- Sc4As3Se [Cmmm]: optB86b-vdW (remark: doubtful: it includes the strain energy of another functional's geometry) E_f -1.53 eV/atom
- YNb3Al8 [R3m]: SOGGA E_f -0.31 eV/atom